Within r²SCAN+rVV10, YSe2S (space group Cmcm) is found to have a states at the Fermi level per eV per atom of its element (Y 4d) of 0.015, a states at the Fermi level per eV per atom of its element (Se 4p) of 0.24 and a states at the Fermi level per eV per atom of its element (S 3p) of 0.019.
Within r2SCAN meta-GGA, Sr2IrZn3Sn4 (space group P-4m2) is found to have a states at the Fermi level per eV per atom of its element (Sr 4d) of 0.40, a states at the Fermi level per eV per atom of its element (Ir 5d) of 0.96, a states at the Fermi level per eV per atom of its element (Zn 3d) of 0.011, a states at the Fermi level per eV per atom of its element (Sn 5s) of 0.064 and a states at the Fermi level per eV per atom of its element (Sn 5p) of 0.40.
Within r2SCAN meta-GGA, orthorhombic PtCuSi (space group Pnma, no. 62) is found to have a states at the Fermi level per eV per atom of its element (Pt 5d) of 0.17, a states at the Fermi level per eV per atom of its element (Cu 3d) of 0.12 and a states at the Fermi level per eV per atom of its element (Si 3p) of 0.35.
orthorhombic MgPdZn2Ga (space group Cmcm, no. 63) was studied in r2SCAN meta-GGA, where its states at the Fermi level per eV per atom of its element (Pd 4d) equals 0.12, its states at the Fermi level per eV per atom of its element (Zn 3d) equals 0.006, its states at the Fermi level per eV per atom of its element (Ga 4s) equals 0.054 and its states at the Fermi level per eV per atom of its element (Ga 4p) equals 0.46.
orthorhombic titanium monotelluride (TiTe) (space group Pnma, no. 62) was studied in r2SCAN meta-GGA, where its states at the Fermi level per eV per atom of its element (Ti 3d) equals 0.96, its states at the Fermi level per eV per atom of its element (Te 5s) equals 0.004 and its states at the Fermi level per eV per atom of its element (Te 5p) equals 0.086.
tetragonal La2FePt3Ge4 (space group P-4m2, no. 115) was studied in r2SCAN meta-GGA, where its states at the Fermi level per eV per atom of its element (La 5d) equals 0.51, its states at the Fermi level per eV per atom of its element (La 4f) equals 0.077, its states at the Fermi level per eV per atom of its element (Fe 3d) equals 0.84, its states at the Fermi level per eV per atom of its element (Pt 5d) equals 0.23, its states at the Fermi level per eV per atom of its element (Ge 4s) equals 0.046 and its states at the Fermi level per eV per atom of its element (Ge 4p) equals 0.29.
tetragonal MgAg6Sn (space group P4/mmm, no. 123) was studied in r2SCAN meta-GGA, where its states at the Fermi level per eV per atom of its element (Ag 4d) equals 0.043, its states at the Fermi level per eV per atom of its element (Sn 5s) equals 0.090 and its states at the Fermi level per eV per atom of its element (Sn 5p) equals 0.61.
Within r2SCAN meta-GGA, monoclinic Ag8Au3 (space group C2/m, no. 12) is found to have a states at the Fermi level per eV per atom of its element (Ag 4d) of 0.042 and a states at the Fermi level per eV per atom of its element (Au 5d) of 0.064.
LaRh4Ir2 (space group I4/mmm) was studied in r2SCAN meta-GGA, where its states at the Fermi level per eV per atom of its element (La 5d) equals 0.36, its states at the Fermi level per eV per atom of its element (La 4f) equals 0.069, its states at the Fermi level per eV per atom of its element (Rh 4d) equals 1.46 and its states at the Fermi level per eV per atom of its element (Ir 5d) equals 0.99.
Within r2SCAN meta-GGA, hexagonal HfTiCSb (space group P-6m2, no. 187) is found to have a states at the Fermi level per eV per atom of its element (Hf 5d) of 0.51, a states at the Fermi level per eV per atom of its element (Ti 3d) of 0.96, a states at the Fermi level per eV per atom of its element (C 2p) of 0.088, a states at the Fermi level per eV per atom of its element (Sb 5s) of 0.025 and a states at the Fermi level per eV per atom of its element (Sb 5p) of 0.54.
Within r2SCAN meta-GGA, monoclinic Sr3Ni2Sn3 (space group C2/m, no. 12) is found to have a states at the Fermi level per eV per atom of its element (Sr 4d) of 0.29, a states at the Fermi level per eV per atom of its element (Ni 3d) of 0.64, a states at the Fermi level per eV per atom of its element (Sn 5s) of 0.041 and a states at the Fermi level per eV per atom of its element (Sn 5p) of 0.59.
Within r2SCAN meta-GGA, tetragonal LaCoGaN (space group P4/nmm, no. 129) is found to have a states at the Fermi level per eV per atom of its element (La 5d) of 0.22, a states at the Fermi level per eV per atom of its element (La 4f) of 0.039, a states at the Fermi level per eV per atom of its element (Co 3d) of 0.87, a states at the Fermi level per eV per atom of its element (Ga 4s) of 0.019, a states at the Fermi level per eV per atom of its element (Ga 4p) of 0.16 and a states at the Fermi level per eV per atom of its element (N 2p) of 0.13.
Within r2SCAN meta-GGA, hexagonal LaPd2Bi (space group P6_3/mmc, no. 194) is found to have a states at the Fermi level per eV per atom of its element (La 5d) of 0.52, a states at the Fermi level per eV per atom of its element (La 4f) of 0.057, a states at the Fermi level per eV per atom of its element (Pd 4d) of 0.21, a states at the Fermi level per eV per atom of its element (Bi 6s) of 0.027 and a states at the Fermi level per eV per atom of its element (Bi 6p) of 0.44.
monoclinic Zr4Co2In3Sn2 (space group P2/m, no. 10) was studied in r2SCAN meta-GGA, where its states at the Fermi level per eV per atom of its element (Zr 4d) equals 0.62, its states at the Fermi level per eV per atom of its element (Co 3d) equals 0.41, its states at the Fermi level per eV per atom of its element (In 5s) equals 0.056, its states at the Fermi level per eV per atom of its element (In 5p) equals 0.22, its states at the Fermi level per eV per atom of its element (Sn 5s) equals 0.060 and its states at the Fermi level per eV per atom of its element (Sn 5p) equals 0.22.
Mg2Ir5GaB2 (space group P4/mbm) was studied in r2SCAN meta-GGA, where its states at the Fermi level per eV per atom of its element (Ir 5d) equals 0.26, its states at the Fermi level per eV per atom of its element (Ga 4s) equals 0.012, its states at the Fermi level per eV per atom of its element (Ga 4p) equals 0.16 and its states at the Fermi level per eV per atom of its element (B 2p) equals 0.13.
Within r2SCAN meta-GGA, tetragonal ZrFeAl5 (space group P4/mmm, no. 123) is found to have a states at the Fermi level per eV per atom of its element (Zr 4d) of 0.60, a states at the Fermi level per eV per atom of its element (Fe 3d) of 1.14 and a states at the Fermi level per eV per atom of its element (Al 3p) of 0.17.